DFT results

crystal  symmetry  case  functional  remark  result
Cu₅Pd₆Ta  -  (010)-oriented film, ~12 Å thick ({110} of the parent tetragonal lattice), outermost Cu replaced by Ag  DFT (PBEsol)  -  mean distance to the nearest neighbour 2.608 Å; height between the outermost atoms 10.50 Å; distance from a replaced site to the nearest atom of the rest of the film 2.645 Å
GaInAsSb (110)  P4mm  film thickness 13.4 Å  r2SCAN meta-GGA  -  mean distance to the nearest neighbour 2.624 Å; distance between the film's outermost nuclei 11.67 Å; shortest distance between two atoms 2.570 Å
YLiPo₂ (112̄0)  R3̄m  film thickness 13.1 Å  HSE06 hybrid DFT  -  mean distance to the nearest neighbour 2.955 Å; distance between the film's outermost nuclei 11.61 Å; shortest distance between two atoms 2.868 Å
TiTe₂  P6₃mc  2D sheet, 4-layer slab  r2SCAN+D3(BJ)  -  mean distance to the nearest neighbour 2.763 Å; height between the outermost atoms 23.83 Å; mean spacing of the layers 6.797 Å
BiCuSF₂ (100)  Cmcm  film thickness 3.8 Å  HSE06 hybrid DFT  -  mean distance to the nearest neighbour 2.164 Å; distance between the film's outermost nuclei 2.824 Å; shortest distance between two atoms 2.162 Å
Sc₂GeS (101̄0)  R3̄m  film thickness 5.4 Å  r2SCAN meta-GGA  -  mean distance to the nearest neighbour 2.561 Å; distance between the film's outermost nuclei 5.521 Å; shortest distance between two atoms 2.467 Å
InAgCa₂ (110)  Fm3̄m  film thickness 10.5 Å  DFT (PBEsol)  -  mean distance to the nearest neighbour 3.061 Å; distance between the film's outermost nuclei 8.239 Å; shortest distance between two atoms 2.981 Å
Mn5Co2  C2/c  (100) surface, 10.7 Å film  DFT (PBEsol)  doubtful  mean distance to the nearest neighbour 2.371 Å; distance between the film's outermost nuclei 10.12 Å; shortest distance between two atoms 2.328 Å